Calculated properties

DFT (PBEsol) gives Cl substituting for Al at the coincidence interface of IrAl(110) with Ta-terminated WC-type TaN(0001) (one solute atom per 1.14 nm², matched at 9:16 surface cells, rotated by 5.9°, TaN strained by -0.4% and -4.2%) (remark: not checked against measurements; an idealized interface, with no sites tried inside the TaN) an E_seg,min (from a substitutional site in bulk IrAl, negative if bound) of -1.74 eV.

r2SCAN meta-GGA predicts that Ir-site Sn at the [1-10] symmetric tilt Σ3 (111) grain boundary in CsCl-type IrAl (substituting on the most compressed Ir site, one solute atom per 0.62 nm²) (remark: not checked against measurements) has a solute segregation energy, referenced to a substitutional site in bulk IrAl (negative values favour segregation) of -1.69 eV.

DFT (PBEsol) gives Cu substituting for Ir at the metastable form of the coincidence interface of IrAl(110) with O-terminated α-quartz SiO2(0001) (one solute atom per 1.27 nm², matched at 10:6 surface cells, rotated by 0°, SiO2 strained by 1.4% and -0.6%) (remark: not checked against measurements; an idealized interface, with no sites tried inside the SiO2; the partner has distorted; the clean interface may be only metastable) an E_seg,min (from a substitutional site in bulk IrAl, negative if bound) of -2.07 eV.